Calculated properties

Formula, Symmetry, Theory, Result, experiment
BiCoO(AsO₄), P1̄, r²SCAN+U, mass per unit volume 6.56 g/cm3; E_compound − E_competing phases -16 meV per atom, -
K2SrP4O12, I-4, PBE, mass per unit volume 2.67 g/cm3; E_compound − E_competing phases -9 meV per atom; atomisation energy per atom 5.27 eV atom⁻¹, "density 2.838 g/cm³ (tetragonal, X-ray diffraction)"